Computed values

CaBe2Ge2-type LaNi<sub>2</sub>As<sub>2</sub> by GGA-PBE → magnetization M 0.00 μB per atom
hexagonal molybdenum zirconium nitride MoZrN<sub>2</sub> (P-6m2) by PET-OMAD-S (machine-learned potential) → elastic constant C<sub>44</sub> 132.0 GPa
orthorhombic Cu-Sn compound CuSn<sub>4</sub> (Ccce), +2% biaxial strain in (001), no Poisson relaxation by GGA-PBE → average nearest-neighbor distance 2.820 Å, minimum distance from Sn to its nearest neighbors 2.820 Å, distance from tin to the furthest atom in its first coordination sphere 3.418 Å
monoclinic lead cadmium selenide PbCdSe<sub>2</sub> (Cm) by GGA-PBEsol → formation enthalpy -0.41 eV per atom
rhombohedral W<sub>2</sub>Si<sub>3</sub>C<sub>5</sub> (R3m) by GGA-PBEsol → D(E) averaged from about 0.2 eV below to about 0.2 eV above E<sub>F</sub> 0.274 states/eV per atom
monoclinic K-Ag-Au-Bi compound K<sub>4</sub>AgAuBi<sub>2</sub> (C2/m), under biaxial strain of -0.5% in the (100) plane by r²SCAN → conduction-band effective mass 0.28 m_e
tetragonal HZO (I4<sub>1</sub>/a), under +4.5% shear between [110] and [001] by GGA-PBE → theoretical E<sub>g</sub>^dir 4.416 eV
rhombohedral InAlPAs (R3m) by PBE+D3(BJ) → volume per atom 24.2 Å3/atom